Formula; Symmetry; Case; Functional; Remark; Result; measured
Ag₂TaW; #44; P = 12 GPa; PBE; doubtful: the cells may differ in a second way, such as a distortion that only some of them made, so their differences needn't come from the stated change; "density of states within about 0.2 eV of the Fermi level 0.788 states/eV per atom; mean Fermi velocity 3.641 10⁵ m/s"; -
NbTaNa₂O₆; #38; -; MACE-MPA-0 (machine-learned potential); -; energy of formation -2.68 eV/atom; -
ScAuO₂; #194; (0001)-plane biaxial strain: -1.5%; PBEsol; -; "lattice constant a 3.165 Å; lattice constant c 12.24 Å; density 8.569 g/cm³; longest distance from O to its first shell of neighbours 2.092 Å; strain normal to the (0001) plane 0.934 %"; -
AlB3N2As2; R3m; -; BLYP; -; density of states within about 0.2 eV of the Fermi level 0.023 states/eV per atom; -
Ni₉Mn₃Ge₄; #123; -; PBE; -; volume 11.9 Å³/atom; -
Ge₄SSe₂Te; #6; under uniaxial strain of +1.5% in the [100] direction; LDA; -; volume 22.6 Å³/atom; -
Ga₇P₅As₂; #160; -; GFN1-xTB (tight binding); without LO-TO splitting; top optical phonon 334 cm-1; -
wurtzite indium antimonide; -; initialized in the wurtzite phase; r2SCAN; doubtful: the gap is so narrow that the bands may be crossed or inverted; calculated band gap 0.04 eV; InSb (sphalerite, F-43m): band gap 0.18 eV (at Γ)